Simulation summary

compound  case  method  remark  result
O_i near the HfO₂/SiO₂/Si₀.₅Ge₀.₅(001) interface (Si₀.₅Ge₀.₅ strained to Si)  in amorphous SiO₂, 0.8 Å from interface 1, where the upper (001) face of Si₀.₅Ge₀.₅ meets SiO₂, in charge state 0 bonded to 2 Si, in charge state -2 to 2 Si  r²SCAN  one site in one model; its rebonding leaves an atom further out short of a bond; not converged with the cell's size; the same calculation in HSE06 missed its lab check  trap energy ET − EV for the 0/-1 transition, with respect to the Si₀.₅Ge₀.₅ valence band 0.38 eV
H interstitial near the interface of SiO₂ and Si₀.₅Ge₀.₅(001) strained to Si  distance to interface 1 = 0.6 Å, in a-SiO₂, CN(Si) = 1 at q = +1, CN(Si) = 1 at q = -1  HISS  one site in one model; includes a wider rearrangement of the stack; its rebonding leaves an atom further out short of a bond; the same calculation in HSE06 missed its lab check  trap energy ET − EV for the +1/0 transition, with respect to the Si₀.₅Ge₀.₅ valence band 0.56 eV